YN (yttrium(III) nitride) (space group P$\bar{6}$m2, hexagonal) was studied in DFT (PBEsol) (remark: doubtful: it includes the strain energy of another functional's geometry), where its energy relative to the rocksalt structure equals 474.1 meV/atom.
wurtzite magnesium selenide (space group P6$_3$mc, hexagonal) was studied in DFT (r2SCAN), where its energy relative to the rocksalt structure equals -14.44 meV/atom.
Within revPBE, delta′-niobium(III) nitride (space group P6$_3$/mmc, hexagonal) (remark: doubtful: it includes the strain energy of another functional's geometry) is found to have an energy relative to the rocksalt structure of -156.1 meV/atom.
FeO (iron monoxide) (space group Fm$\bar{3}$m, cubic) (started as R-3m) was studied in DFT (r2SCAN) (remark: doubtful: it includes the strain energy of another functional's geometry), where its energy relative to the rocksalt structure equals 0.04 meV/atom.
Within rVV10, GeTe (germanium(II) telluride) (space group P6$_3$/mmc, hexagonal) is found to have an energy relative to the rocksalt structure of 51.61 meV/atom.
Within DFT (PBEsol), AgCl (silver monochloride) (space group P6$_3$mc, hexagonal) is found to have an energy relative to the rocksalt structure of 14.71 meV/atom.
Within rigid-ion Morse (force field), BaO (baria) (space group P6$_3$/mmc, hexagonal) is found to have an energy relative to the rocksalt structure of 194.0 meV/atom.
Within PET-OMAD-S (machine-learned potential), zinc blende barium monosulfide is found to have an energy relative to the rocksalt structure of 283.3 meV/atom.
GeS (space group P63mc) was studied in PW91 (remark: doubtful: it includes the strain energy of another functional's geometry), where its energy relative to the rocksalt structure equals 123.3 meV/atom.
wurtzite CdTe (space group P63mc) was studied in DFT (PBE), where its energy relative to the rocksalt structure equals -117.8 meV/atom.
wurtzite aluminium antimonide (started as wurtzite) was studied in WC, where its energy relative to the rocksalt structure equals -144.4 meV/atom.
Within SevenNet-l3i5 (machine-learned potential), CsCl (space group F-43m) is found to have an energy relative to the rocksalt structure of 105.9 meV/atom.